| Crystal | System | Functional | Remark | Result |
|---|---|---|---|---|
| gaseous MoO2Cl(NEt2)⁺ | doublet, cation of: chloro(diethylamido)dioxomolybdenum | ωB97X-D3(BJ) | the ion is at best metastable | Mo-O distance (center to ligand) 1.652 Å; Mo-Cl distance 2.219 Å; Mo-N distance 2.088 Å; Cl-Mo-N angle 114 degrees; smallest Cl-Mo-O angle 112 degrees; largest Cl-Mo-O angle 114 degrees |
| Si(111), with one H on each top Si atom, then modified (added H: 10.4 per nm²) | recoil ejection of SiH2 from the surface, recoil group: whole SiH2, direction: outward normal, Si-Si bonds to surface: 2, depth of group's Si below highest atom: 1.48 Å, cell: 1.15 nm², temperature: 0 K | r2SCAN molecular dynamics | not checked against measurements | outward kinetic energy left to the SiH2 once it has escaped (estimated after a recoil of 7.43 eV) 0.05 eV; outward kinetic energy left to the SiH2 once it has escaped (estimated after a recoil of 7.839 eV) 0.68 eV |
| amorphous indium gallium zinc oxide with an atomic ratio of In:Ga:Zn = 1:1:4 | O atom (bonded to 1 Ga and 3 Zn; 3.52 Å from the defect) at interstitial H (charge +1; as a hydroxyl; nearest metals Zn at 2.5 Å, Zn at 2.5 Å, In at 2.6 Å, Zn at 2.7 Å and In at 2.7 Å) | r2SCAN meta-GGA | not checked against measurements; a learned potential made the glass; includes a lasting rearrangement of the glass; without the cell's charged background, about 0.2 eV higher per unit of positive charge; with the core hole its sign may differ | initial-state O 1s binding-energy shift (relative to its element's mean in the defect-free film) -0.03 eV; initial-state O 1s binding-energy shift (relative to the same atom without the defect) -0.04 eV |
| isolated surface vacancy on fcc-Ir(100) | larger surface supercell with 175 sites in total, non-reconstructed | r2SCAN meta-GGA | this method missed its lab check on pure metals' adatoms | migration barrier 1.33 eV |
| bare W(110) | reaction C4H9* + NH3 → C4H10 + NH2* at a full inhibitor layer of butanethiol (bound by BuSH → C4H9* + S* + ½ H2; 2.7 per nm²), 1.48 nm² cell | RPBE//r2SCAN+rVV10 | r2SCAN+rVV10 missed its lab check on layers' densities and losses; includes a rearrangement of the surface | activation barrier (from the adsorbed state) 0.70 eV |
| zinc-blende BP | carbon atom occupying a boron lattice site, neutral charge state, 1 unpaired electron, defect concentration 1 × 10²⁰ cm⁻³ | HSE06 (partly with r2SCAN force constants) + T-matrix and Boltzmann transport | the same calculation in r2SCAN missed its lab check; leaves out scattering by the defect's spin or reorientation; from a small supercell, whose images affect the defect strongly | lattice thermal conductivity at 200 K 812 W/(m K); lattice thermal conductivity at 400 K 316 W/(m K); lattice thermal conductivity at 600 K 196 W/(m K) |
| gas-phase reaction PtF5 → PtF4 + F | - | ωB97M(2)//PBE0-D3(BJ) | not checked against measurements; spin-orbit coupling is treated only roughly | reaction enthalpy at 298 K 134.4 kJ/mol |
| Cl2 adsorbed on AlN(0001) with NH2 on 3/4 of the top Al atoms and NH3 on the remaining 1/4 | undissociated, 1.00 molecules/nm² | ωB97M-V//r2SCAN+rVV10 | not checked against measurements; the slab has an unscreened polarization field | adsorption energy (negative if bound) -0.17 eV |
| aqueous conversion of [MoF4(H2O)2] (octahedral, triplet) to [MoF4(H2O)3] (capped octahedral, triplet) | H₂O(l) used to balance the equation | LC-ωPBE-D3(BJ)/SMD//B3LYP-D4 with no outer waters | not checked against measurements; a structure keeps a stray imaginary mode | standard Gibbs energy change at 25 °C 30.9 kJ/mol |
| O vacancy near the interface of HfO2/SiO2 on Si(001) | 0.3 Å into the Si from interface 1, the upper (001) face of Si against SiO2, total charge 0, reaction: Si-Si + H2O → Si-OH + H-Si | HISS | one path at one site in one model; not checked against measurements | forward barrier 3.54 eV; reverse barrier 1.85 eV; reaction energy (final less initial state) 1.69 eV |
| Ru (0001), bare | reaction HfCp2Me2 → C12H15Hf* + H* (by C-H scission; HfCp2Me2 = bis(cyclopentadienyl)dimethylhafnium), 1.01 nm² surface unit cell, gas-phase pressure of 10 Pa | transition-state theory on r2SCAN+rVV10 | this method missed its lab check on sticking probabilities; a lower path may exist; with estimated vibrations | log10 of the prefactor of the reaction from the adsorbed state in s⁻¹ (250 °C) 10.6; log10 of the rate constant of the reaction from the adsorbed state in s⁻¹ (250 °C) 7.3 |
| methylated amorphous SiO2 (a model of SiOCH), with 2.8 Si-CH3 and 1.4 OH per nm² | reaction [C4H12NSi]* + CoCp(CO)2 → [C4H12NSi]Co(C5H5)(CO)* + CO (CoCp(CO)2 = dicarbonyl(cyclopentadienyl)cobalt) at a full inhibitor layer of bis(dimethylamino)dimethylsilane (bound by SiMe2(NMe2)2 + H* → SiC4H12N* + C2H7N; 0.7 per nm²), 1.45 nm² cell, gas at 10 Pa | transition-state theory on optB88-vdW//r2SCAN+rVV10 | not checked against measurements; one patch of a glass that a learned potential made; the slab may have a lower form; with estimated vibrations | Arrhenius activation energy of the reaction from the adsorbed state (250 °C) 1.75 eV; log10 of the rate constant of the reaction from the adsorbed state in s⁻¹ (250 °C) -4.6; log10 of the reverse rate constant in s⁻¹ (250 °C) 12.0; log10 of the reaction probability per collision (250 °C) -15.7 |